{"compound": "LiGeNbO₅", "space_group": "Pnma, No. 62", "system": "ε_[100] = -1%, uniaxial", "method": "DFT (PBE)", "longest O–X distance (X = first-shell neighbor) [Å]": 1.905, "strain averaged over the two transverse directions [%]": 0.260}
{"compound": "ZnSiO₃ (zinc metasilicate)", "space_group": "Ibam, No. 72", "system": "-0.75% biaxial strain parallel to (001)", "method": "DFT (PBE)", "longest O–X distance (X = first-shell neighbor) [Å]": 1.641, "lattice strain Δd/d_0 of the (001) planes [%]": 0.589}
{"compound": "Rb₂TeO₃ (rubidium tellurite)", "space_group": "C2/m, No. 12", "system": "-1% biaxial strain parallel to (010)", "method": "DFT (PBEsol)", "longest O–X distance (X = first-shell neighbor) [Å]": 1.873, "lattice strain Δd/d_0 of the (010) planes [%]": 0.709}
{"compound": "SnGe2O6", "space_group": "C2", "system": "+2.4% biaxial strain in the (001) plane", "method": "r2SCAN meta-GGA", "longest O–X distance (X = first-shell neighbor) [Å]": 1.947}
{"compound": "brookite titanium(IV) oxide", "space_group": "Pbca, No. 61", "system": "ε_[010] = +1.5%, uniaxial", "method": "DFT (PBE)", "longest O–X distance (X = first-shell neighbor) [Å]": 2.102, "strain averaged over the two transverse directions [%]": -0.528}
{"compound": "ordered Ge₀.₂₅Si₀.₇₅O₂", "space_group": "P321, No. 150", "method": "DFT (PBEsol)", "remark": "doubtful", "longest O–X distance (X = first-shell neighbor) [Å]": 1.756}
{"compound": "MgZn₂O₃", "space_group": "C2/m, No. 12", "system": "-1.5% biaxial strain parallel to (001)", "method": "DFT (PBEsol)", "longest O–X distance (X = first-shell neighbor) [Å]": 2.128, "lattice strain Δd/d_0 of the (001) planes [%]": 1.063}
{"compound": "HfO2", "space_group": "Pca21", "system": "at 10 GPa", "method": "r2SCAN meta-GGA", "longest O–X distance (X = first-shell neighbor) [Å]": 2.185, "dilatation ΔV/V [%]": -3.905}